Computed values

With SevenNet-0+D3(BJ) (machine-learned potential), we obtain for monoclinic Na2CeYSe4 (space group C2/m, no. 12) a softest optical mode frequency at q = 0 (negative if unstable) of 61.97 cm⁻¹.